{"formula": "isolated Si⁰–W⁰ atom pair", "case": "lowest electronic state found, relative to the separated-atom limit", "xc": "scalar-relativistic MP2", "remark": "not checked against measurements; lacks spin-orbit coupling, which matters here", "E_int at R = 0.9 Å [eV]": 185.4, "E_int at R = 1 Å [eV]": 117.4, "E_int at R = 1.1 Å [eV]": 74.32, "E_int at R = 1.3 Å [eV]": 29.74, "E_int at R = 1.4 Å [eV]": 18.17, "E_int at R = 1.5 Å [eV]": 10.62}
{"formula": "isolated Zr⁰–Ba⁰ atom pair", "case": "lowest electronic state found, relative to the separated-atom limit", "xc": "scalar-relativistic MP2", "remark": "not checked against measurements", "E_int at R = 0.8 Å [eV]": 641.6, "E_int at R = 0.9 Å [eV]": 412.3, "E_int at R = 1 Å [eV]": 276.0, "E_int at R = 1.1 Å [eV]": 187.4, "E_int at R = 1.2 Å [eV]": 127.5, "E_int at R = 1.3 Å [eV]": 87.61}
{"formula": "pair of neutral Ba atoms in vacuum", "case": "lowest electronic state found, relative to the separated-atom limit", "xc": "scalar-relativistic Hartree-Fock", "remark": "not checked against measurements", "E_int at R = 1.4 Å [eV]": 102.1, "E_int at R = 1.5 Å [eV]": 75.05, "E_int at R = 1.6 Å [eV]": 55.26, "E_int at R = 1.8 Å [eV]": 30.21, "E_int at R = 2 Å [eV]": 16.77, "E_int at R = 2.2 Å [eV]": 9.423}
{"formula": "an isolated pair of neutral Be and Hf atoms", "case": "lowest electronic state found, relative to the separate atoms", "xc": "scalar-relativistic r²SCAN", "remark": "not checked against measurements", "E_int at R = 0.45 Å [eV]": 633.2, "E_int at R = 0.5 Å [eV]": 461.3, "E_int at R = 0.6 Å [eV]": 260.1}
{"formula": "isolated He⁰–As⁰ atom pair", "case": "lowest electronic state found, relative to the separated-atom limit", "xc": "scalar-relativistic MP2", "remark": "not checked against measurements", "E_int at R = 1.3 Å [eV]": 4.706, "E_int at R = 1.4 Å [eV]": 3.712, "E_int at R = 1.5 Å [eV]": 3.095, "E_int at R = 1.6 Å [eV]": 2.705, "E_int at R = 1.8 Å [eV]": 1.840, "E_int at R = 2 Å [eV]": 1.029}
{"formula": "an isolated pair of neutral K and Fe atoms", "case": "lowest electronic state found, relative to the separate atoms", "xc": "scalar-relativistic PBE0", "remark": "not checked against measurements", "E_int at R = 0.5 Å [eV]": 950.6, "E_int at R = 0.6 Å [eV]": 529.1, "E_int at R = 0.7 Å [eV]": 288.3, "E_int at R = 0.8 Å [eV]": 166.5, "E_int at R = 0.9 Å [eV]": 102.9, "E_int at R = 1 Å [eV]": 66.64}
{"formula": "isolated He⁰–Ru⁰ atom pair", "case": "lowest electronic state found, relative to the separated-atom limit", "xc": "scalar-relativistic MP2", "remark": "not checked against measurements", "E_int at R = 1.4 Å [eV]": 2.193, "E_int at R = 1.5 Å [eV]": 1.511, "E_int at R = 1.6 Å [eV]": 1.118, "E_int at R = 1.8 Å [eV]": 0.763, "E_int at R = 2 Å [eV]": 0.507, "E_int at R = 2.2 Å [eV]": 0.324}
{"formula": "isolated Te⁰–W⁰ atom pair", "case": "lowest electronic state found, relative to the separated-atom limit", "xc": "scalar-relativistic MP2", "remark": "not checked against measurements; lacks spin-orbit coupling, which matters here; less sure, as one determinant describes the pair poorly", "E_int at R = 2 Å [eV]": -0.090, "E_int at R = 2.2 Å [eV]": -2.362}